Computed values

[r2SCAN] amorphous In-Ga-Zn oxide (In:Ga:Zn = 2:2:1), Ga atom (bonded to 4 O; 3.14 Å from the defect) at interstitial H (charge +1; as a hydroxyl; nearest metals Ga at 2.4 Å, Ga at 2.4 Å, In at 2.9 Å, In at 3.1 Å and Ga at 3.1 Å) (remark: such values missed their lab check; a learned potential made the glass): ⁷¹Ga quadrupolar coupling constant C_Q = 18.2 MHz, electric field gradient asymmetry parameter = 0.77
[a collision-limit estimate on CCSD(T)//PBE0-D3(BJ)] gas-phase reaction Fe(C2H4)(CO)4 → Fe(CO)4 + C2H4 (remark: not checked against measurements; a ground state's spin is unsure; a large T1 diagnostic): log10 of the upper limit to the high-pressure-limit rate constant (s⁻¹) at 200 °C = 2.1, log10 of the upper limit to the high-pressure-limit rate constant (s⁻¹) at 300 °C = 5.2, log10 of the upper limit to the high-pressure-limit rate constant (s⁻¹) at 400 °C = 7.3
[r2SCAN+rVV10] polar orthorhombic (Pca21) Hf0.5Zr0.5O2 with Te on 12.5% of the cation sites, stress-free, one quasi-random Hf14Zr14Te4O64 cell, uniform polarization reversal through the tetragonal structure (remark: this method missed its lab check; the tetragonal structure is distorted; real films switch at far lower fields): intrinsic switching field from the maximum slope of the energy path, forward = 23.5 MV/cm, theoretical intrinsic coercivity from the steepest slope of the polarization-reversal path, backward = 38.6 MV/cm
[r2SCAN] low-density amorphous structure of InGaZnO4 at 5.24 grams per cubic centimetre, O atom (bonded to 2 In and 1 Zn; 2.39 Å from the defect) at interstitial H (charge +1; as a hydroxyl; nearest metals Ga at 2.3 Å, Zn at 2.6 Å, In at 2.6 Å, Zn at 3.1 Å and Zn at 3.4 Å) (remark: not checked against measurements; a learned potential made the glass; without the cell's charged background, about 0.2 eV higher per unit of positive charge; with the core hole its sign may differ): initial-state O 1s core-level shift (CLS) from the mean O binding energy in the defect-free film = -0.41 eV, initial-state O 1s core-level binding energy shift relative to the same atom in the defect-free structure = 0.21 eV
[r2SCAN] amorphous indium gallium oxide with an atomic In:Ga ratio of 1:1, In atom (neighbours O at 2.07, 2.13, 2.14, 2.31, 2.40 and 2.44 Å; nearest metal In at 3.11 Å; 4.79 Å from the defect) at an O vacancy (charge +1; the missing O was bonded to 3 In; nearest metals In at 2.0 Å, In at 2.0 Å, In at 2.4 Å, Ga at 3.2 Å and In at 3.5 Å) (remark: a learned potential made the glass; this form is never the stable one in HSE06): s-projected atomic spin population (PAW sphere) = 0.004 electrons, atomic p spin population (PAW sphere) = 0.003 electrons, net spin of d character in the atom's projector augmented-wave sphere = 0.001 electrons
[LDA on r2SCAN geometries] indium arsenide (P63mc), glide on (0001) with slip vector 1/3[2-1-10], shuffle-type slip plane (remark: not checked against measurements): unstable stacking-fault energy, also relaxed sideways = 699 mJ/m²
[PBEsol ΔSCF on r2SCAN+rVV10 geometries] clean monoclinic HfO2(-111) surface, Si atom (bonded to 4 Cl, and to O of the surface) of intact adsorbed SiCl4, coverage = 0.76/nm2 (remark: its lab check passed, but had no case like this; at best metastable, as a reacted form is lower): silicon 2p3/2 ionisation energy referred to the adsorbate-free surface's vacuum level after calibration against a single measured line = 108.10 eV
[PBEsol + Boltzmann transport with a constant mean free path] LaAu (Cmcm), r²SCAN geometry, a < c < b setting (remark: the same calculation in r2SCAN missed its lab check; the mean Hall coefficient's sign depends on the scattering that is assumed): ordinary low-field Hall coefficient R_H for B ∥ a at 295 K (negative for electrons) = 0.214 ×10⁻¹⁰ m³/C, 295 K ordinary Hall coeff. (low field, B along b, − for electrons, + for holes) = -0.526 ×10⁻¹⁰ m³/C, normal Hall coefficient at 295 K in a weak magnetic field parallel to c (negative for n-type conduction) = 1.82 ×10⁻¹⁰ m³/C, ordinary R_H at 295 K (low-field limit, directional average, negative if electron-like) = 0.501 ×10⁻¹⁰ m³/C
[RPBE ΔSCF on r2SCAN+rVV10 geometries] clean Mo(110) surface, C atom (bonded to 2 H, C and Al, and to Mo of the surface; one of 3 alike) of intact adsorbed AlEt3, coverage = 0.89/nm2 (remark: its lab check passed, but had no case like this; at best metastable, as a reacted form is lower): BE(C 1s) relative to the Fermi edge with single-line experimental calibration = 283.62 eV
[r2SCAN with HSE06 band edges] tetragonal PTO, Ta_i, chemical potentials referenced to the elemental phases (remark: a lower state may be missing; an unsure finite-size correction; the guest may have taken a host atom's site; not checked against measurements): defect formation energy with E_F halfway between the VBM and CBM = -1.18 eV, q minimizing the formation energy E_f(q) at E_F = E_g/2 above the VBM = 5 e
[r2SCAN] wurtzite zinc oxide, H_i–Mg_Zn center, charge +1, Cs symmetry, local vibrational mode: the 6th highest of 7 found about its light atoms, in a phonon gap (remark: its lab check passed, but had no case like this): wave number within the harmonic approximation = 313 cm⁻¹, vibrational frequency in the harmonic approximation with magnesium-26 rather than magnesium-24 in the defect center = 309 cm⁻¹
[PBEsol] adsorbed Ru monomer on compressively strained Rh(111) (1.5%, biaxial): nearest Rh neighbor distance in the transition-state geometry of the most favorable hop = 2.34 angstrom, adatom height at the transition state of the easiest hop, relative to the clean surface's outermost atom = 1.88 angstrom, Bader partial charge at the lowest-barrier hop's transition state = 0.21 e, size of the adatom's Hirshfeld spin moment at the activated state of the easiest hop = 1.80 Bohr magnetons